Simulation summary

We ran DFT-r2SCAN on the Al(Ga) defect in La₂Ga₂Sn [P4/mbm] (substitution level 1/12) and found that its a is 7.498 Å, its c-axis lattice parameter is 4.710 Å, its mean nearest-neighbor distance dNN of the dopant site is 2.577 Å and its atomic volume change ΔΩ/Ω0 is 0.234 %.
When Lu substituting for Y (next to 4 P) in Y4AsP2 [P21/m] (1 in 16) is calculated with DFT-HSE06, the ΔE_sub is 0.32 eV.
When the Pd(Cr) defect in L12-ordered CrPt₃ (25% Pd doping) is calculated with PBEsol+DMFT, the largest long-lived d-shell local moment in the paramagnetic state is 3.439 μ_B and the largest instantaneous d-shell magnetic moment is 3.704 μ_B.
We ran DFT-r2SCAN on Mg₂Cd₃S₅ (100) [I-4m2] (thickness t = 4.1 Å) and found that its E_vac − E_CBM is 3.49 eV.
When the Va(V)⁰ defect in Cu₃VS₄ [I-42m] (32-atom simulation cell, with respect to the elemental phases) is calculated with DFT-PBEsol, the formation energy is 4.85 eV.
We ran DFT-r2SCAN on ZrMo₃C₂N₂ (010) [C2/m] (thickness t = 5.9 Å) and found that its average nearest-neighbor distance is 2.034 Å, its slab thickness between the outermost nuclei is 4.735 Å and its minimum interatomic distance is 1.984 Å.
When Ga3AlN3P [Pm] is calculated with DFT-r2SCAN, the a is 5.426 Å, the b-axis lattice constant is 3.321 Å and the c-axis lattice parameter is 5.804 Å.
We ran DFT-PBEsol on fergusonite GdNbO₄ and found that its maximum spin magnetic moment on a single atom is 6.809 μ_B.